DFT results

| crystal | symmetry | theory | remark | result |
|---|---|---|---|---|
| HfMg2O4 | Fd-3m | r2SCAN shifted to the HSE06 gap | - | zero-frequency electronic refractive index 1.84; clamped-ion dielectric permittivity ε(∞) 3.38; 589 nm refractive index 1.86; Abbe number 51; photon energy hν at the 1 per micron onset of direct absorption 6.37 eV; calculated onset–gap separation (E_onset − E_gap) 0.27 eV |
| InCa3As3 | Pnma | r2SCAN + spin-orbit coupling | - | spin splitting ΔEVB 0.00 meV; α (VB spin splitting) 0.00 eV Å; CB spin splitting 0.00 meV; coefficient α of the linear-in-k spin splitting in the conduction band 0.00 eV Å |
| CuGe2Se4 | P-42m | r2SCAN+rVV10 | - | volume 23.9 A^3/atom |
| CoBiNaCl6 | P-31c | r2SCAN+U+rVV10 | - | volume 25.1 A^3/atom |
| NpNaS2 | I4_1/amd | r2SCAN | - | hole effective mass in the ab plane 2.1 m₀; hole effective mass along c 2.0 m₀ |
| Pr2(C2O4)(HPO3)2·4H2O | P-1 | r2SCAN | 4f levels left out | energy above the convex hull 118 meV atom⁻¹; density 2.94 g/cc |
| C4H6O3 | P2_1/c | r2SCAN+rVV10 | - | mean Bader charge on carbon atoms 0.51 e; mean Bader charge on hydrogen atoms 0.27 e; mean Bader charge on oxygen atoms -1.23 e |
| FrLa2CuS4 | Cmcm | r2SCAN+rVV10 | - | hole effective mass along a 1.5 m₀; hole effective mass along c 3.6 m₀; mh* (∥ b) 10 m₀ |